Calculated properties

Calculations on RbPd2P2 in #15 with r²SCAN yield a net moment of 0.0 μB/atom.

With r²SCAN, we obtain for ScCo2In in Fm-3m a net moment of 0.0 μB/atom.

With r²SCAN, we obtain for Cs2NaErF6 in Fm-3m (remark: 4f moments left out) a net moment of 0.0 μB/atom.

Calculations on Cu2Si in P63/mmc with r²SCAN yield a net moment of 0.0 μB/atom.

Calculations on Cs2TlCuVTe4 in Pna21 with r²SCAN (remark: the magnetic order is undecided) yield a net moment of 0.1 μB/atom.

With vdW-DF3-opt2, we obtain for PbSn2As2 in #166 a net moment of 0.0 μB/atom.

Calculations on Ti2O3 in Immm with r²SCAN+U yield a net moment of 0.0 μB/atom.

With r²SCAN, we obtain for Si5As2 in #63 a net moment of 0.0 μB/atom.